We ran vdW-DF on Sb substituting for Si in LaIrSiN [P4/nmm] (1 in 8) and found that its density of states within about 0.4 eV of the Fermi energy is 0.312 states/eV per atom.
We ran SCAN+rVV10 on substitutional mercury on the gold site (Hg_Au) (next to 2 Au and 8 Cu) in tetragonal Au5Cu4Al [No. 123] (1 in 20) (remark: doubtful: it includes the strain energy of another functional's geometry) and found that its ΔE_sub is 0.46 eV.
When the (100) tetragonal Cu2MnSiS4 surface [No. 121] (10.6 Å film) is calculated with HISS (remark: doubtful: it includes the strain energy of another functional's geometry), the surface energy is 1.22 J/m2.
When orthorhombic V2FeGa [No. 40] is calculated with HSE06, the calculated electronic band gap is 0.00 eV.